HSE06 predicts that Sn incorporated on the As sublattice (Sn_As) in Co4AsSb3 in #25 (sublattice concentration 1/4) has a density of states within about 0.4 eV of the Fermi level of 0.484 states/eV per atom.
r2SCAN+SOC gives Pt incorporated on the Pd sublattice (Pt_Pd) in LuPd2Si2 in #139 (sublattice concentration 1/10) a density of states within about 0.4 eV of the Fermi level of 0.451 states/eV per atom.
r2SCAN gives V substituting for Ta (site 4 of 4) in Ta4MoS10 in R3m (8.33% V) (remark: doubtful) a density of states within about 0.4 eV of the Fermi level of 0.424 states/eV per atom, a spin polarisation near the Fermi level of -4.37 % and a net spin moment of the cell of 2.899 μB.
PBEsol predicts that a neutral Sn vacancy (V_Sn) (site 4 of 4) in Sn4Ge11Si in #156 (cell size N_atoms = 48) (remark: doubtful: a label or description may not fit the structure that was computed) has a density of states within about 0.4 eV of the Fermi level of 0.165 states/eV per atom.
r2SCAN gives TiNbSi in #157 a density of states within about 0.4 eV of the Fermi level of 0.748 states/eV per atom.
PBEsol gives W2Ir5Pt in #38 a density of states within about 0.4 eV of the Fermi level of 0.657 states/eV per atom.
PBEsol gives K incorporated on the Ba sublattice (K_Ba) in Ba2MgZn3Si4 in #115 (sublattice concentration 1/8) (remark: doubtful) a density of states within about 0.4 eV of the Fermi level of 0.258 states/eV per atom.
r2SCAN+D3(BJ) predicts that Zn incorporated on the In sublattice (Zn_In) in D019 Ti3In (sublattice concentration 1/6) has a density of states within about 0.4 eV of the Fermi level of 1.129 states/eV per atom.
PBEsol predicts that Hf incorporated on the Sc sublattice (Hf_Sc) in ScCu2Al3 in #191 (16.7% Hf-doped) has a density of states within about 0.4 eV of the Fermi level of 0.331 states/eV per atom.
r2SCAN gives La2InBi5 in Cmmm a density of states within about 0.4 eV of the Fermi level of 0.577 states/eV per atom.
r2SCAN gives a neutral Ir vacancy (V_Ir) (site 3 of 3) in Sr2Ir4InSb3 in #115 (cell size N_atoms = 40) a density of states within about 0.4 eV of the Fermi level of 0.531 states/eV per atom.
r2SCAN+SOC predicts that Nb incorporated on the Hf sublattice (Nb_Hf) (site 2 of 2) in Hf2Zr2WC5 in #160 (sublattice concentration 1/6) (remark: doubtful: the cells may differ in a second way, such as a distortion that only some of them made, so their differences needn't come from the stated change) has a density of states within about 0.4 eV of the Fermi level of 0.173 states/eV per atom.
r2SCAN+rVV10 predicts that Co incorporated on the Ni sublattice (Co_Ni) (next to 3 Ge, 3 Ni, 1 Pt and 3 Si) in Pt3Ni5Ge3Si5 in #8 (sublattice concentration 1/10) has a density of states within about 0.4 eV of the Fermi level of 0.299 states/eV per atom.
optPBE-vdW gives Co12NiPd3 in #187 a density of states within about 0.4 eV of the Fermi level of 1.016 states/eV per atom, a spin polarisation near the Fermi level of -57.54 % and a largest spin moment on one atom of 1.658 μB.
r2SCAN predicts that a neutral Si-on-Pt antisite in CoPtSi in F-43m (24-atom cell) has a density of states within about 0.4 eV of the Fermi level of 0.391 states/eV per atom.
r2SCAN+rVV10 predicts that Hg incorporated on the Ga sublattice (Hg_Ga) in L12 Fe3Ga (25% Hg-doped) has a density of states within about 0.4 eV of the Fermi level of 0.568 states/eV per atom, a spin polarisation near the Fermi level of -51.50 %, a net spin moment of the cell of 29.96 μB and a largest spin moment on one atom of 2.656 μB.
AM05 predicts that a neutral Sc vacancy (V_Sc) in Sc2HfB6 in #191 (cell size N_atoms = 27) has a density of states within about 0.4 eV of the Fermi level of 0.242 states/eV per atom.
revTPSS gives Pt8Ag4Se15S in #6 a density of states within about 0.4 eV of the Fermi level of 0.463 states/eV per atom.
rev-vdW-DF2 predicts that a neutral Pt-on-Mg antisite (next to 7 Pt and 1 Rh) in Mg3RhPt2 in P-3m1 (48-atom cell) has a density of states within about 0.4 eV of the Fermi level of 0.305 states/eV per atom.
r2SCAN predicts that P incorporated on the S sublattice (P_S) (6-fold site) in ikunolite (Bi4S3) (sublattice concentration 1/12) has a density of states within about 0.4 eV of the Fermi level of 0.150 states/eV per atom.
AM05 predicts that Ru substituting for Ir in Ir2NiGa in Fm-3m (1 in 16) has a density of states within about 0.4 eV of the Fermi level of 1.080 states/eV per atom, a spin polarisation near the Fermi level of -14.74 %, a net spin moment of the cell of 10.59 μB and a largest spin moment on one atom of 0.676 μB.
SG4 gives Ga substituting for Nb (4-fold site) in Nb3Si2 in P4/mbm (1 in 18) a density of states within about 0.4 eV of the Fermi level of 0.509 states/eV per atom.
PBEsol gives CoPt2Al in P4/mmm a density of states within about 0.4 eV of the Fermi level of 1.052 states/eV per atom, a spin polarisation near the Fermi level of -56.86 % and a largest spin moment on one atom of 1.526 μB.
r2SCAN gives Pt2CoNi3Cu2Ru8 in #107 a density of states within about 0.4 eV of the Fermi level of 1.147 states/eV per atom, a spin polarisation near the Fermi level of 0.91 % and a largest spin moment on one atom of 1.912 μB.